First-principles data

At the DFT-PBEsol level, monoclinic Ta4Co7Ni (C2/m, no. 12) shows an average nearest-neighbor distance at the 6-coordinate Ni site of 2.347 Å.